Task: estimate the RPBE on rescaled rev-vdW-DF2 geometries result for the H_Al defect in the topmost plane of the Al-terminated (100) surface of NiAl (H against the vacancy wall, formation of the vacancy counted) (remark: the same calculation in rev-vdW-DF2 missed its lab check on pure metals; metastable, as the impurity lies lower away from the site).
Answer: E_segr from a like site at 5.7 Å depth to this site (negative if exothermic) -1.79 eV

Task: estimate the PBEsol on r²SCAN geometries result for Au solute atom at an Ti lattice site near the I2 SF on (0001) of Ti (No. 194) (remark: not checked against measurements).
Answer: E_seg at the site nearest the fault plane, negative for binding -0.246 eV

Q: What does BEEF-vdW on rescaled rev-vdW-DF2 geometries give for Sc substituting for one Co atom at a depth of 3.0 Å in Co/Si-terminated CoSi(100) (remark: the same calculation in rev-vdW-DF2 missed its lab check on pure metals)?
A: The E_segr from a like site at 4.3 Å depth to this site (negative if exothermic) is -0.76 eV.

Q: What does HSE06 on r²SCAN geometries (VASP) give for Mn_Ga at the (111) CTB in GaP (No. 216) (rotational twin, charge state -1) (remark: not checked against measurements; uncertain by about 0.005 eV from the potential step across the fault)?
A: The dopant segregation energy at the site closest to the fault plane, taken from the side of the polar fault with the lower dopant energy, negative values meaning segregation is favored is -0.022 eV.

Task: estimate the PBEsol on rescaled r²SCAN geometries (VASP) result for Li solute atom at an Cd lattice site near the I2 SF on (0001) of CdSe (No. 186) (in the q = -1 charge state) (remark: not checked against measurements; uncertain by about 0.01 eV from the potential step across the fault).
Answer: dopant segregation energy at the site closest to the fault plane, taken from the side of the polar fault with the lower dopant energy, negative values meaning segregation is favored 0.022 eV and minimum segregation energy over sites near the planar fault, for the side of the polar fault on which the defect has the lower energy, negative if bound to the fault 0.005 eV

Task: estimate the r²SCAN+rVV10 on rescaled rev-vdW-DF2 geometries result for a substitutional Co impurity at a lattice site 0.7 Å beneath the (10-10) surface of Ru (remark: the same calculation in rev-vdW-DF2 missed its lab check on pure metals; its moment differs between functionals, so its structure may too; reference state: its moment differs between functionals, so its structure may too; reference state: a lower magnetic state may have been missed).
Answer: E_segr from a like site at 4.6 Å depth to this site (negative if exothermic) -0.41 eV

Task: estimate the RPBE on rescaled rev-vdW-DF2 geometries result for Ir in place of one Si atom 0.6 Å below the Ni-terminated δ-Ni2Si(100) surface (axes b < a < c) (remark: the same calculation in rev-vdW-DF2 missed its lab check on pure metals).
Answer: E_segr from a like site at 3.5 Å depth to this site (negative if exothermic) -0.38 eV

Task: estimate the BEEF-vdW on rescaled rev-vdW-DF2 geometries result for Ru in place of one Si atom 2.1 Å below the Sc-terminated ScSi(010) surface (axes c < a < b) (remark: the same calculation in rev-vdW-DF2 missed its lab check on pure metals; run without spin, though it may be magnetic; reference state: run without spin, though it may be magnetic).
Answer: E_segr from a like site at 5.4 Å depth to this site (negative if exothermic) -0.17 eV